CaB4O7 (Pmn21) was studied in hybrid DFT (HSE06), where its calculated electronic band gap equals 8.6 eV.
Bi2 Lu1 V1 (C2/m, No. 12) was studied in r²SCAN+rVV10, where its crystallographic density D_x equals 10.23 g cm⁻³, its formation energy with respect to competing phases equals 53 meV atom⁻¹, its cohesive energy equals 4.08 eV per atom and its density of states at the Fermi level equals 0.21 per eV per atom.
Ba2 Ge1 (P-62m, No. 189) was studied in r²SCAN with spin-orbit coupling, where its E_inv (r2SCAN, negative for inverted bands) equals -0.64 eV.
Within r²SCAN+U, Mn1 O6 Si2 Sr1 (I4/m, No. 87) is found to have a mean atomic volume of 13 A^3/atom.
Within DFT (r2SCAN), MgGa2O2 (I41/amd) is found to have a mean atomic volume of 14 A^3/atom.
Within DFT (r2SCAN), GdIn3O6 (P212121) (remark: the magnetic order is undecided) is found to have a total magnetic moment per atom of 0.0 μB/atom.
Be3 Fe1 Pd2 (P4/mmm, No. 123) was studied in DFT (LDA), where its B_0 equals 212 GPa.
Al4 Mo6 O15 (P1, No. 1) was studied in r²SCAN+U, where its elastic shear modulus equals 66 GPa and its E equals 176 GPa.
Au2 Ga1 Si2 (P6₃/mmc, No. 194) was studied in DFT (r2SCAN), where its crystallographic density D_x equals 9.54 g cm⁻³, its formation energy with respect to competing phases equals 152 meV atom⁻¹, its cohesive energy equals 3.75 eV per atom and its density of states at the Fermi level equals 0.32 per eV per atom.
Ca3Zn2O5 (P3m1) was studied in DFT (r2SCAN), where its crystallographic density D_x equals 4.22 g cm⁻³, its formation energy with respect to competing phases equals 38 meV atom⁻¹, its cohesive energy equals 4.89 eV per atom and its density of states at the Fermi level equals 0.06 per eV per atom.
Within r²SCAN+U, Cr1 F7 Mo1 (P-1, No. 2) is found to have a mean atomic volume of 13 A^3/atom.
The (11-22) facet of Cd2 La1 (P6/mmm, No. 191) was studied in DFT (r2SCAN) (remark: perhaps lowered by a distortion), where its surface energy equals 0.8 J m-2.